First-principles data

Hf1 S3 Zr1 (C2/m) by DFT (r2SCAN) → formation energy from the elements -1.84 eV per atom
InSnTe (R-3m), sheet, 1 layer by PET-OMAD-S+D3(BJ) (machine-learned potential) → formation energy from the elements -0.04 eV per atom
Ti2Ni3Cu (P-3m1) by hybrid DFT (HSE06) (remark: doubtful: it includes the strain energy of another functional's geometry) → formation energy from the elements -0.28 eV per atom
Pt3Zn2O8 (C2/m) by DFT (r2SCAN) (remark: doubtful) → formation energy from the elements -0.93 eV per atom
Al4 Au3 Ga2 La3 (Cm) by DFT-PBEsol → formation energy from the elements -0.62 eV per atom
Ca1 S3 Sr1 Zn1 (Cmcm) by DFT (r2SCAN) → formation energy from the elements -1.91 eV per atom
Co1 Pt4 (I4/m) by PET-OMat-S (machine-learned potential) → formation energy from the elements -0.04 eV per atom
Mn2Se3 (R-3) by DFT-PBEsol → formation energy from the elements -0.41 eV per atom
Bi1 Br6 In1 Rb2 (R3) by hybrid DFT (HSE06) → formation energy from the elements -1.30 eV per atom
Bi1 Se1 Y1 (P4/nmm) by hybrid DFT (HSE06) (remark: doubtful: it includes the strain energy of another functional's geometry) → formation energy from the elements -1.39 eV per atom
Au1 Ir1 Nb3 V3 (R3) by SOGGA → formation energy from the elements -0.26 eV per atom
Hf4 S1 Se1 Zr2 (Amm2) by mBEEF → formation energy from the elements -0.71 eV per atom
Al2 Ba1 Sn2 (P4/nmm) by PET-OMAD-S (machine-learned potential) → formation energy from the elements -0.34 eV per atom
Au1 Ta3 V8 (P3m1) by SevenNet-0 (machine-learned potential) → formation energy from the elements -0.08 eV per atom
wolframite-type indium niobate by LAK (remark: doubtful: it includes the strain energy of another functional's geometry) → formation energy from the elements -2.55 eV per atom
C1 Sb1 Ti2 (P63/mmc) by r2SCAN-L (remark: doubtful: it includes the strain energy of another functional's geometry) → formation energy from the elements -0.75 eV per atom
At1 F1 Ra1 (P4/nmm) by DFT-PBEsol → formation energy from the elements -2.81 eV per atom
Au1 Ir1 Ti4 (P4/mmm) by DFT (r2SCAN) → formation energy from the elements -0.58 eV per atom
Cr1 W2 (I4/mmm) by DFT (r2SCAN) → formation energy from the elements 0.15 eV per atom
Co8 Si1 (I4/mmm) by DFT-PBEsol → formation energy from the elements -0.13 eV per atom
MoW8Ir3Pt3Al9 (P1) by PET-OMAD-S (machine-learned potential) → formation energy from the elements -0.17 eV per atom
La2 Nb1 O8 Ta1 (C2) by SevenNet-0 (machine-learned potential) → formation energy from the elements -3.22 eV per atom
Ta1 Zn4 Zr5 (P4/mmm) by r2SCAN+D3(BJ) → formation energy from the elements -0.23 eV per atom
Sc3Ru2Cu (P4/mmm) by vdW-DF-C09 (remark: doubtful: it includes the strain energy of another functional's geometry) → formation energy from the elements -0.52 eV per atom
In3PSb2 (P-3m1) by PET-MAD-S 1.6 (machine-learned potential) → formation energy from the elements -0.05 eV per atom
Cu3 Eu2 Ga4 Zn1 (Cm) by PET-OMat-S (machine-learned potential) → formation energy from the elements -0.37 eV per atom
Er2 Mg1 (I4/mmm) by DFT (r2SCAN) (remark: doubtful) → formation energy from the elements -0.29 eV per atom
Ca1 Cu2 Mg2 (I4/mmm) by hybrid DFT (HSE06) (remark: doubtful: it includes the strain energy of another functional's geometry) → formation energy from the elements -0.07 eV per atom
Ni1 Pt4 (I4/m) by DFT-PBEsol → formation energy from the elements -0.03 eV per atom
As3 Fe4 P1 Se4 (P1) by hybrid DFT (HSE06) → formation energy from the elements -0.04 eV per atom
Ag2 Cs1 F6 K1 (I422) by WC (remark: doubtful: it includes the strain energy of another functional's geometry) → formation energy from the elements -1.87 eV per atom
Ag3 In2 Sn2 (C2/m) by rev-vdW-DF2 (remark: doubtful: it includes the strain energy of another functional's geometry) → formation energy from the elements 0.07 eV per atom